Task: estimate the rev-vdW-DF2 on r2SCAN+rVV10 geometries result for one In atom on free-standing graphene with a single C vacancy under 4% biaxial tensile strain (remark: not checked against measurements; assumes that the spin changes freely; leaving the opening costs more).
Answer: ΔE‡ for passage through the sheet, relative to the landing site 1.57 eV

Q: What does r2SCAN+rVV10 give for one Ta atom adsorbed on a freestanding 1H-MoS<sub>2</sub> monolayer bearing one upper-surface V_S, at 4% biaxial tension (remark: not checked against measurements; from below, a trap on the path costs more to leave; leaving the opening costs more)?
A: The penetration barrier from above, relative to the landing site is 2.24 eV and the penetration barrier from below, relative to the landing site is 0.36 eV.